monoclinic Sr2CaWO6, (10-1) surface plane, top layer O, then O, from the bulk band edges; HSE06; ionization energy: 6.8 eV
rhombohedral TlTbSe2 [#166], (10-14) surface plane, top layer Se, then TlTb, from the bulk band edges; r2SCAN+rVV10 (remark: 4f levels left out); ionization energy: 4.2 eV
stannite Cu2ZnGeS4, (001) surface plane, top layer half a layer of Cu, then 2 S, from the bulk band edges; r2SCAN; ionization energy: 4.8 eV
Ba3GeO [I4/mcm], (001) surface, ending in half a plane of Ba2O over BaGe, from the bulk band edges; r2SCAN+rVV10; ionization energy: 2.2 eV
cubic perovskite AgZnF3, (210) surface plane, top layer AgF, then ZnF2, from the bulk band edges; r2SCAN; ionization energy: 7.0 eV
rhombohedral Sc2O3 [#167], (01-12) surface plane, top layer O, then Sc, from the bulk band edges; HSE06; ionization energy: 6.7 eV
B1 GaN, (100) surface plane, top layer GaN, then GaN, from the bulk band edges; r2SCAN; ionization energy: 4.8 eV; vs experimental value: GaN (P63mc): ionisation energy 7.5 eV (p-type; sum of electron affinity and band gap)
monoclinic La15GdO24 [#5], (110) surface plane, top layer La3O4, then LaO2, from the bulk band edges; r2SCAN; ionization energy: 4.4 eV
Rb2ZnBr4 [P21/c], (001) surface, ending in Br over Rb, from the bulk band edges; HSE06; ionization energy: 6.8 eV
monoclinic CaP7 [#14], (10-2) surface plane, top layer CaP, then 2 P, from the bulk band edges; r2SCAN; ionization energy: 4.5 eV
monoclinic NaBC6H3F5 [#4], (100) surface plane, top layer HF, then F, from the bulk band edges; HSE06; ionization energy: 6.7 eV
tetragonal Hg2Cd3SeS4 [#119], (001) surface plane, top layer half a layer of Hg, then S, from the bulk band edges; r2SCAN+rVV10; ionization energy: 5.7 eV
monoclinic SrTi(PO4)2 [#15], (20-1) surface plane, top layer half a layer of SrO2, then 2 O, from the bulk band edges; r2SCAN; ionization energy: 8.0 eV
rhombohedral Bi2Se2S [#166], (0001) surface plane, top layer Se, then Bi, from the bulk band edges; HSE06; ionization energy: 5.9 eV
monoclinic Ca2MnTa2O8 [#15], (001) surface plane, top layer half a layer of O, then half a layer of O, half a layer of O and O, from the bulk band edges; r2SCAN+U; ionization energy: 5.9 eV
tetragonal AgGaGeO4 [#82], (110) surface plane, top layer O, then AgGa, from the bulk band edges; r2SCAN; ionization energy: 7.0 eV